Calculated properties

Calculations on a neutral S vacancy (next to 2 Nb and 1 Sn) in SnNbVS6 [Cm] (27-atom cell, from the pure elements) with PBE+D3(BJ) yield a ΔEf of 1.81 eV.
Calculations on a neutral vacant cesium site (site 2 of 2) in Cs3HF2 [Immm] (30-atom cell, chemical potentials of the pure elements) with MACE-MPA-0 (machine-learned potential) yield a ΔEf of 1.20 eV.
With MACE-MPA-0+D3(BJ) (machine-learned potential), we obtain for a neutral Ge-on-Si antisite (site 2 of 2) in GeSi2N4 [Cc] (28-atom cell, from the pure elements) a ΔEf of 2.35 eV.
With DFT-LDA, we obtain for a neutral vacant silicon site (site 1 of 7) in Sn5Si7 [P1] (24-atom supercell, Sn-rich conditions) (remark: doubtful: it includes the strain energy of another functional's geometry) a ΔEf of 1.03 eV.
Calculations on a neutral selenium self-interstitial in pyrite-type PdSe2 (24-atom supercell, Pd-rich conditions) with optB88-vdW (remark: doubtful: it includes the strain energy of another functional's geometry) yield a ΔEf of 4.73 eV.
Calculations on a neutral vacant lanthanum site in LaNi2P2 [I4/mmm] (25-atom cell, chemical potentials of the pure elements) with DFT (PBEsol) (remark: doubtful: it includes the strain energy of another functional's geometry) yield a ΔEf of 4.81 eV.
With DFT (PBE), we obtain for a neutral chromium-on-tantalum antisite defect in CrTaO4 [Cmmm] (biaxially strained by -3% in the (001) plane (tetragonal {001}), cell of 24 atoms, relative to the elemental phases) a ΔEf of 2.83 eV.
With DFT (PBE), we obtain for a neutral lithium interstitial in NaH [Fm-3m] (32-atom supercell, H-rich conditions) (remark: doubtful: it includes the strain energy of another functional's geometry) a ΔEf of 2.16 eV.
Calculations on a neutral O vacancy (next to 2 W) in WO3 [P4/nmm] (32-atom cell, O-rich) with DFT (PBEsol) yield a ΔEf of 3.66 eV.
With rev-vdW-DF2, we obtain for a neutral oxygen interstitial in WTaTe4 [P-6m2] (24-atom cell, chemical potentials of the pure elements) a ΔEf of -2.50 eV.
With MACE-MPA-0 (machine-learned potential), we obtain for a neutral vacant gallium site (site 2 of 5) in Ga5AlN4P2 [P3m1] (36-atom cell, chemical potentials of the pure elements) a ΔEf of 3.19 eV.
With PBE+D3(BJ), we obtain for a neutral selenium-on-tellurium antisite defect (site 2 of 2) in Pt3SSe3Te2 [P3m1] (36-atom cell, chemical potentials of the pure elements) a ΔEf of -0.14 eV.
Calculations on a neutral vacant germanium site in GeSi3C3Sn [P3m1] (32-atom cell, chemical potentials of the pure elements) with DFT-LDA (remark: doubtful: it includes the strain energy of another functional's geometry) yield a ΔEf of -0.52 eV.
Calculations on a neutral vacant indium site (next to 3 As and 1 Sb) in In4PAs2Sb [P3m1] (32-atom cell, chemical potentials of the pure elements) with DFT (PBE) (remark: doubtful: it includes the strain energy of another functional's geometry) yield a ΔEf of 2.20 eV.
With r2SCAN meta-GGA, we obtain for a neutral vacant potassium site in cubic perovskite KNiF3 (40-atom cell, chemical potentials of the pure elements) a ΔEf of 5.38 eV.
With MACE-MPA-0 (machine-learned potential), we obtain for a neutral lithium interstitial in CuAu-ordered GaAlN2 (32-atom cell, chemical potentials of the pure elements) a ΔEf of 0.61 eV.